Crystal; Space group; Method; Remark; Electron effective mass [mₑ]
Rb3LuBr5Cl; P1; r2SCAN; -; 0.41
Be₂Si₂BiSb₃; C2, No. 5; r2SCAN; -; 0.31
Na₂HgSiSSe₃; Cm, No. 8; PBEsol; -; 0.17
InSbO₃; R3m, No. 160; vdW-DF-C09; -; 0.42
Cd₂Zn₂S₃Se; Amm2, No. 38; mBEEF; -; 0.18
LiSc₂TaO₆; R3, No. 146; WC; doubtful; 3.19
AlInSSe₂; Cc, No. 9; BEEF-vdW; -; 0.25
K₂LiScI₃Br₃; Cm, No. 8; r2SCAN+D3(BJ)-ATM; doubtful; 2.31
Pb₄Cd₂S₃Se₃; C2/m, No. 12; mTASK; -; 0.24
InSbS₄; C2/m, No. 12; rVV10; doubtful; 0.25
BaLi2Se2; I4/mmm; WC; -; 0.43
Zr₂Ta₅NbO₁₂; P1, No. 1; r2SCAN+D3(BJ)-ATM; doubtful; 2.40
Li₂AgBiS₄; I4̄2m, No. 121; optPBE-vdW; doubtful; 0.33
K₂PdS₂; Cmc2₁, No. 36; r2SCAN; -; 0.80
Al₂AsSb; P4̄m2, No. 115; HSE06; -; 0.18
BaMoO₄; I4₁/amd, No. 141; PBEsol; -; 1.08
ZnIn₂S₂Te₂; P1, No. 1; r2SCAN; -; 0.16
KLiSeO₄; F4̄3m, No. 216; LAK; -; 0.59
Ba₂AsI; R3̄m, No. 166; r2SCAN; -; 0.45
NaLaTe2; R-3m; r2SCAN+D3(BJ); -; 0.49
NaIn₂BiI₆; R3, No. 146; AM05; -; 0.85
RbNaMgCl₄; I4mm, No. 107; OFR2; -; 0.43
Sr2Ca2Mg2Sb3As; Cm; HISS; -; 0.29
ThOsH6; R-3m; r2SCAN; -; 0.89
K₂PdH₆; Fm3̄m, No. 225; LDA; -; 0.55
Pt₃SO₅; R3, No. 146; rVV10; -; 0.88
PbSiS2Se2; C2; r2SCAN; -; 0.56
MgZn₂Al₂O₆; R3m, No. 160; PBEsol+U; -; 0.31
HgGeCl₆; R3̄, No. 148; PBEsol; -; 0.38
Tl₂HSCl; P4mm, No. 99; r2SCAN; -; 0.29
Na₃Li₃TePo₂; Imm2, No. 44; optB86b-vdW; -; 0.18
Ba₂SrPbSe₄; P2/m, No. 10; r2SCAN; doubtful; 0.45